Computed values

* RhSbSe (space group P2_13), mobile holes (h⁺): HSE06 + SOC Seebeck coefficient (1e+18 cm⁻³ doping, 900 K) 658 μV/K, Seebeck coefficient (1e+19 cm⁻³ doping, 900 K) 505 μV/K, Seebeck coefficient (1e+20 cm⁻³ doping, 900 K) 311 μV/K, Seebeck coefficient (1e+21 cm⁻³ doping, 900 K) 134 μV/K